Q: What does SevenNet-l3i5 (machine-learned potential) give for FePt2Sb (iron platinum antimonide) (I4/mmm)?
A: The heat of formation is -0.20 eV per atom.

Q: What does r2SCAN+rVV10 give for Co2C (cobalt carbide) (Pnnm) (ε_[100] = +2.4%, uniaxial)?
A: The DOS within ~0.2 eV of E_F is 0.945 states/eV per atom, the E(ε) − E(0) is 3.570 meV per atom and the σ (uniaxial, tension positive) is 5.525 GPa.

Q: What does rVV10 give for Bi2Te3 (bismuth telluride) (C2/m)?
A: The calculated bandgap energy is 0.00 eV.
In the lab, Bi2Te3 (R-3m) shows a band gap of 0.15 eV (300 K).

Q: What does r²SCAN give for Mn2CoSn (F-43m) (-1% biaxial strain in the (111) plane) (remark: without LO-TO splitting)?
A: The ω_max(Γ) is 254 cm⁻¹.

Task: estimate the r2SCAN+SOC result for intermetallic Co3Zn (P4/mmm).
Answer: DOS within ~0.2 eV of E_F 0.516 states/eV per atom, maximum local spin moment 1.880 μB and magnitude of the largest atomic orbital magnetic moment 0.079 μB

Task: estimate the MS-PBEl result for LaCu2B2C (I4/mmm) (on the lattice of LaIr2B2C).
Answer: calculated bandgap energy 0.00 eV

Q: What does SOGGA give for intermetallic TaRuIrAl (Pmmm)?
A: The heat of formation is -0.59 eV per atom.

Q: What does SOGGA11 give for Na3WO3F3 (R3)?
A: The mean electronic dielectric constant ε_∞ is 2.261, the mean long-wavelength refractive index is 1.504 and the n_e − n_o is -0.071.